Simulation summary

| crystal | symmetry | method | lowest zone-center optical phonon frequency (negative if imaginary) [cm-1] |
|---|---|---|---|
| CdHf5 | P-62m | SevenNet-0 (machine-learned potential) | 41.34 |